DFT results

* ReFeLaO$_6$ (R3): the learned potential PET-OMATPES, at its own relaxed structure and not DFT's mean atomic volume of the MLFF-optimized structure 12.51 Å^3/atom, MLIP formation energy (MLIP-relaxed structures) -2.220 eV atom⁻¹, machine-learned force field energy above the hull of competing phases at MLFF-optimised geometries 32 meV/atom
* K$_3$OCl (R$\bar{3}$): r2SCAN total magnetic moment per atom 0.00 μB per atom
* MnLiTe$_2$ (P$\bar{3}$m1): r2SCAN largest atomic magnetic moment 4.15 Bohr magnetons, magnetization 0.49 T, spin polarization ratio at the Fermi energy (absolute value) 99 %, min(E$_{non}$-FM) − E$_{FM}$ 39 meV per magnetic atom
* ThOsIn (Pnma): r2SCAN total magnetic moment per atom 0.00 μB per atom
* magnesium diarsenate (Cm): r2SCAN+rVV10 total magnetic moment per atom 0.00 μB per atom
* RbBSe$_3$ (Cc): PBE mass density 3.82 g/cm³, formation energy with respect to competing phases 7 meV/atom, E$_{coh}$ 3.53 eV atom⁻¹
* Ba5Mn2O9 (Imm2): r2SCAN+U mass density 6.08 g/cm³, formation energy with respect to competing phases 65 meV/atom
* CuTi$_3$N (Cmcm): r2SCAN E$_f$ -0.94 eV atom⁻¹
* WVCl$_6$ (P2/m): r2SCAN+U+rVV10 largest atomic magnetic moment 1.88 Bohr magnetons, magnetization 0.00 T, min(E$_{non}$-FM) − E$_{FM}$ -5 meV per magnetic atom
* Zr5CuSi3 (P63/mcm): r2SCAN average volume per atom 18.2 Å^3/atom
* TiP$_2$Se$_3$S$_3$ (R3): r2SCAN mass density 3.20 g/cm³, formation energy with respect to competing phases 13 meV/atom, E$_{coh}$ 3.70 eV atom⁻¹
* NaBa2TcO6 (Fm-3m): r2SCAN average volume per atom 14.1 Å^3/atom
* silicon(IV) sulfide (I$\bar{4}$2d): rev-vdW-DF2 total magnetic moment per atom 0.00 μB per atom
* Zr$_2$Hf$_3$Ge$_3$ (Cmcm): r2SCAN mass density 10.06 g/cm³, formation energy with respect to competing phases 7 meV/atom, E$_{coh}$ 6.06 eV atom⁻¹, DOS(E$_F$) 0.43 per eV per atom
* HfAsO$_4$Cl (P4/nmm), gap: HSE06, wavelength: 589, thickness: 500: r2SCAN with independent particles and HSE06's gap, at 589 nm sub-direct-gap refractive index n(589 nm) 1.80, birefringence at 589 nm (if below the direct band gap) 0.043
* CrFeF$_6$ (Imma): r2SCAN+U mass density 2.72 g/cm³